transition-state theory on r²SCAN+rVV10 run on a single Ir adatom on Cu(110) (remark: this method missed its lab check on barriers; the adatom is metastable, as it's lower once it enters or rearranges the surface) finished: single-path hopping rate in the most favourable direction at 25 °C = 2600 s⁻¹, single-path hopping rate in the most favourable direction at 100 °C = 160000 s⁻¹, single-path hopping rate in the most favourable direction at 250 °C = 1.8e+07 s⁻¹, single-path hopping rate in the most favourable direction at 400 °C = 2.4e+08 s⁻¹
B2GP-PLYP-D3(BJ)//ωB97X-D3(BJ) run on e + OsF6 → F + OsF5+ + 2e (dissociative ionization, gas phase) (remark: not checked against measurements) finished: 0 K thermochemical threshold energy = 14.50 eV
HSE06 (relaxed in HSE06) run on oxygen vacancy in amorphous In–Ga–Zn–O (In:Ga:Zn = 10:1:1), 177-atom supercell, sample 1 (remark: a learned potential made the glass; not checked against measurements; the RPA puts such levels lower in energy) finished: E_CBM − ε(+2/0), each charge state in its own ground-state site = -0.48 eV
rev-vdW-DF2 run on SiHF2_ads on molybdenum (110) finished: net charge of the adsorbed species by Bader analysis = -0.56 e, Δφ on adsorption at 1.12 nm² per adsorbate = 0.34 eV, highest-frequency harmonic mode of the adsorbate = 1442 cm^-1
DFT (PBEsol) run on polar orthorhombic HfO2 (space group 29) with cation-site Ca at 3.12% and compensating O vacancies on 1.56% of the O sublattice, (001) film, biaxial strain ε = -3%, one quasi-random cation arrangement in a Hf31CaO63 cell (remark: not checked against measurements) finished: a-axis length = 5.075 angstrom, cell parameter b = 4.870 angstrom, cell length c = 5.170 angstrom
ωB97M-V/SMD//B3LYP-D4 run on the first transition state in the aqueous cleavage of the Si-O bond of Si(OH)3-OB(OH)3⁻ (a cluster model of borosilicate glass) by HF, 3 further explicit waters, etchant at 1 mol/L, associative path; at this point: Si-F forms and H transfer finished: Wiberg bond order between the central Si and the leaving O = 0.62, intrinsic atomic orbital partial charge on the central silicon atom = 1.90 e, intrinsic atomic orbital (IAO) charge of the departing oxygen = -0.86 e, Wiberg bond order of the Si–F bond being formed = 0.35
r²SCAN+rVV10//rev-vdW-DF2 run on decomposition Pt(CH3)2* → Pt(CH2)(CH3)* + H* over Si-terminated PtSi(011), indexed with b < a < c (remark: the same calculation in rev-vdW-DF2 missed its lab check; a pose with a barely broken bond is lower) finished: E_a from the adsorbed reactant = 1.63 eV
r2SCAN meta-GGA run on amorphous multicomponent oxide with In, Ga and Zn cations in a mole ratio of 5:1:3, O atom (bonded to 1 In, 1 Ga and 2 Zn at 1.88 to 2.48 Å), pristine, quenched model 4 (remark: such values missed their lab check; a learned potential made the glass) finished: C_Q(¹⁷O) = -1.46 MHz, EFG tensor asymmetry = 0.50
rev-vdW-DF2 run on reaction Ti(N(CH3)2)2Cl* + Al(CH3)3Cl* → Ti(N(CH3)2)2(CH3)Cl* + Al(CH3)2Cl* on Al-terminated γ-TiAl(110) (remark: this method missed its lab check; a lower minimum lies just before the saddle; only an estimate, as no saddle converged) finished: activation energy E_a (reference: reactants adsorbed separately) = 1.46 eV
r2SCAN meta-GGA run on single Rh adatom on the Al/Rh-terminated surface of the CsCl-type RhAl(211) slab, bulk-truncated surface (remark: this method missed its lab check on pure metals' adatoms; uses lower magnetic states in which it wasn't relaxed; this ideal face wouldn't be stable in equilibrium) finished: energy barrier to migration parallel to [01-1] = 2.14 eV, activation energy for diffusion along [01-1] (formation + migration), stoichiometric crystal at 300 °C = 3.29 eV
HISS run on As dangling bond (backed by one Al, one Ga and one In) with added F near the interface of Al2O3 on As-terminated In0.5Ga0.5As(001), 0.8 Å deep in In0.5Ga0.5As, measured from interface 2, its As-terminated (001) bottom face adjoining Al2O3 (remark: one site in one model; the site was built around H, so may be tight; a lower structure may be missing; the passivant doesn't stay bonded at the defect; the defect moves or rebonds away from this site; not checked against measurements) finished: fluorine binding energy (positive when bound, relative to the free atom) for a charge-conserving reaction at q = -1 = 4.61 eV, energy released on binding a free F atom with the Fermi level at the bottom of the In0.5Ga0.5As conduction band = 4.88 eV
DFT-LDA run on CuInP2S6-structured CuInP2S6 in the monolayer limit, uniform polarization reversal at fixed lattice (remark: not checked against measurements) finished: switching barrier = 214.43 meV per 10-atom cell